Calculated properties

Crystal, Space group, Method, Theoretical band gap [eV], expt.
TiWTaC3, P3m1, N12, 0.0, -
Cs2PtH6, Fm-3m, DFT-HSE06, 4.9, -
FrBe2BO3F2, R32, DD-r2SCANH, 10.0, -
T′-type La326, -, PBEsol+SOC, 0.0, -
IrZn2, Fm-3m, DFT-HSE06, 0.0, "IrZn2 (phase not stated): band gap = 0 eV (a metal, no gap)"
PdPtS2, Pmmm, DFT-HSE06, 1.0, -
HfTeS4, C2/m, DFT (LDA), 0.8, -
AuCrO2, Cmcm, DFT-r2SCAN, 1.4, -